Calculated properties

According to r2SCAN, initial state alone, CuNi3O6 in P-1, triclinic (element: Ni) has a mean initial-state estimate of the Ni 2p3/2 binding energy of 854.18 eV and a range of the initial-state estimates of Ni 2p3/2 over the sites of 0.42 eV.